Simulation summary

Bi$_4$SO$_3$Te$_2$ in C222 by r2SCAN meta-GGA => crystal density 8.752 g/cc, mean nearest-neighbour (NN) spacing 2.590 Å, length of lattice vector a 5.868 Å, b-axis lattice constant 12.90 Å, unit-cell edge length c 5.871 Å, average distance between O and its 4 nearest neighbours 2.408 Å
zircon-type DyVO$_4$ by DFT (PBEsol) => crystal density 5.835 g/cc, mean nearest-neighbour (NN) spacing 1.806 Å, length of lattice vector a 7.121 Å, unit-cell edge length c 6.229 Å, average distance between Dy and its 8 nearest neighbours 2.354 Å; vs lab value: a = 7.143, c = 6.313 Å (zircon)
Cu12Al3Ge in Im-3m by r2SCAN meta-GGA => crystal density 7.838 g/cc, mean nearest-neighbour (NN) spacing 2.572 Å, length of lattice vector a 7.295 Å, average distance between Ge and its 12 nearest neighbours 2.587 Å, average distance between Al and its 12 nearest neighbours 2.576 Å
YTiCu$_3$Pd$_3$ in Pm by r2SCAN meta-GGA => crystal density 8.797 g/cc, mean nearest-neighbour (NN) spacing 2.606 Å, length of lattice vector a 5.013 Å, b-axis lattice constant 4.476 Å, unit-cell edge length c 5.441 Å, β (conventional cell) 91.42 °
Bi2InSbSTe5 in Pm by r2SCAN+D3(BJ) => crystal density 6.850 g/cc, mean nearest-neighbour (NN) spacing 2.920 Å, length of lattice vector a 7.420 Å, b-axis lattice constant 4.249 Å, unit-cell edge length c 10.48 Å, β (conventional cell) 103.7 °
ordered Ba$_{0.5}$Sr$_{0.5}$IrRh$_2$In$_4$ in P2/m by r2SCAN meta-GGA => crystal density 9.098 g/cc, mean nearest-neighbour (NN) spacing 2.830 Å, length of lattice vector a 7.803 Å, b-axis lattice constant 4.502 Å, unit-cell edge length c 10.41 Å, β (conventional cell) 104.4 °
Ti$_2$Al$_3$Pt$_3$ in Pmmn by r2SCAN meta-GGA => crystal density 10.37 g/cc, mean nearest-neighbour (NN) spacing 2.641 Å, length of lattice vector a 3.912 Å, b-axis lattice constant 8.012 Å, unit-cell edge length c 7.787 Å, average distance between Ti and its 12 nearest neighbours 2.788 Å
Sc3BiN in R-3m by r2SCAN meta-GGA => crystal density 6.575 g/cc, mean nearest-neighbour (NN) spacing 2.430 Å, average distance between N and its 6 nearest neighbours 2.244 Å